MgZnO2 (P3m1), (11-20) surface, 4.9 Å film by LDA => valence band maximum below the vacuum level 5.97 eV
rock-salt AgCl (Fm-3m), (001) surface, 16.3 Å film by PBEsol => valence band maximum below the vacuum level 5.36 eV [measured: AgCl (Fm-3m): ionisation energy = 6 eV (photoemission threshold)]
hexagonal-diamond Ge, (0001) slab, H-capped slab of thickness 6.7 Å by HSE06 => valence band maximum below the vacuum level 4.92 eV
titanium sulfide (TiS3) (P2_1/m), 2D sheet, 2 layers thick by PBEsol => valence band maximum below the vacuum level 5.40 eV
silver cerium yttrium selenide (Ag2CeYSe4) (C2/m), (1 0 0) slab, 12.3 Å thick layer by PBE0 => valence band maximum below the vacuum level 5.93 eV
layered hexagonal AlN (P63/mmc), (11-20) surface, 9.9 Å film by PBE => valence band maximum below the vacuum level 4.77 eV [measured: AlN (P63mc): ionisation energy = 9.5 eV (air-exposed epitaxial film, unchanged after sputter and anneal, synchrotron ARUPS)]
indium gallium antimonide (In2GaSb3) (P3m1), (11-20) slab, 6.8 Å thick layer by PBEsol => valence band maximum below the vacuum level 4.62 eV
GeSiO4 (Cmmm), (0 1 0) slab, 15.3 Å thick layer by HSE06@PBE => valence band maximum below the vacuum level 9.02 eV